[r2SCAN+D3(BJ)] Nb2WSe6 in C2/m: mean density of states in a window of roughly ±0.4 eV centred on E_F = 0.316 states/eV per atom
[r2SCAN] Ti3V3C5N in P4/mmm, O substituting for C (site 3 of 3), 1 in 20 (remark: doubtful: the cells may be in different spin or electronic states, so their differences needn't come from the stated change): unit cell dimension a = 2.995 Å, cell parameter along the c axis = 12.67 Å, atomic volume change ΔΩ/Ω_0 = 0.396 %
[PET-OMat-S (machine-learned potential)] cubic ordered Na0.125Li0.875 in Im-3m, #229: B_0 = 12 GPa
[B3LYP] orthorhombic WCl2Br2 in Immm, #71: theoretical highest occupied to lowest unoccupied eigenvalue gap = 1.341 eV
[r2SCAN+rVV10] Pt4NiAlCo4 in Cmmm: mean density of states in a window of roughly ±0.4 eV centred on E_F = 0.706 states/eV per atom, spin polarization near E_F = -57.62 %, largest on-site spin moment = 2.188 Bohr magnetons
[vdW-DF2] hexagonal Mg4IrPtSi2 in P-6m2, #187, neutral vacancy on the platinum sublattice (VPt), 32 atoms per supercell, pure elements as reference (remark: doubtful: it includes the strain energy of another functional's geometry): E_form = 3.56 eV
[PBEsol+DMFT] trigonal Nb4W3C3N4 in P3m1, #156: long-time d-shell moment in the paramagnet (maximum over sites) = 0.069 Bohr magnetons, maximum short-time (τ = 0) d-shell moment = 1.656 Bohr magnetons
[r2SCAN] orthorhombic Ba4Ga3Ge in Pmm2, #25, neutral vacancy on the gallium sublattice (VGa) (site 1 of 3), 32 atoms/cell: average displacement of first-nearest-neighbor atoms away from the defect site = 0.147 Å, maximum change in position of a host atom = 0.164 Å